DFT results

Compound	Case	Method	r_Hf–Cl (breaking bond) [Å]	Mayer bond order for the Hf-Cl bond being cleaved	Bond-forming Ge···Cl distance [Å]	BO_Mayer(Ge–Cl) of the forming bond
abstraction saddle point of the gas-phase reaction HfCl4 + GeH3 → HfCl3 + GeH3Cl	doublet pathway	ωB97X-D3(BJ)	2.71	0.34	2.21	0.83